DFT results

PBE0-D3(BJ)//ωB97X-D3(BJ) gives the gas-phase dissociative electron attachment e⁻ + Ir(C4H6) → Ir⁻ + 1,3-C4H6 (ligand: butadiene) (remark: not checked against measurements) a thermochemical threshold at 0 K of 0.85 eV. B2GP-PLYP-D3(BJ)//ωB97X-D3(BJ) predicts that the gas-phase dissociative ionization e⁻ + YEtCl2 → YCl2 + C2H5⁺ + 2 e⁻ (remark: not checked against measurements) has a thermochemical threshold at 0 K of 10.80 eV. CCSD(T)//ωB97X-D3(BJ) predicts that the electron-induced dipolar dissociation of gaseous CH₃CHFCH₃ into H⁻ and rearranged CH₃CHFCH₂⁺ (parent molecule: 2-fluoropropane) (remark: not checked against measurements) has a thermochemical threshold at 0 K of 10.58 eV. ωB97M-V//ωB97X-D3(BJ) gives the gas-phase dissociative electron attachment e⁻ + Zr(OMe)4(OH2) → Zr(OMe)3(OH2) + OCH3⁻ (remark: not checked against measurements) a thermochemical threshold at 0 K of 3.37 eV. ωB97M-V//ωB97X-D3(BJ) predicts that the gas-phase dissociative ionization e⁻ + IrH(chd) → Ir(chd) + H⁺ + 2 e⁻ (chd: 1,3-cyclohexadiene) (remark: not checked against measurements) has a thermochemical threshold at 0 K of 17.27 eV. r2SCAN-D4//ωB97X-D3(BJ) predicts that the SbCl$_{3}$ + O⁻ channel of DEA to gaseous SbOCl$_{3}$ (remark: not checked against measurements) has a thermochemical threshold at 0 K of 0.90 eV. B2GP-PLYP-D3(BJ)//ωB97X-D3(BJ) predicts that electron-impact ion-pair formation from gas-phase ReI$_{5}$ giving ReI$_{4}$⁺ and I⁻ (remark: not checked against measurements) has a thermochemical threshold at 0 K of 5.95 eV. r2SCAN-D4//ωB97X-D3(BJ) gives the gas-phase dissociative electron attachment e⁻ + dmap → (CH3)2NCH2C(O)CH3 + H⁻ (parent molecule: 1-dimethylamino-2-propoxyl radical) (remark: not checked against measurements) a thermochemical threshold at 0 K of 0.25 eV.